With DFT (r2SCAN), we obtain for the (112) surface of Sc2CuGa8 (P4/mmm) a surface energy γ of 0.87 J/m².
With r²SCAN+rVV10, we obtain for the (13-41) facet of rhombohedral Au3AsS3 (No. 161) (remark: may be polar) a surface energy γ of 0.53 J/m².
Calculations on the (110) surface of MgPo (F-43m) with r²SCAN+rVV10 yield a surface energy γ of 0.39 J/m².
With DFT (r2SCAN), we obtain for the (100) surface of BiScO4 (P2/c) a surface energy γ of 1.08 J/m².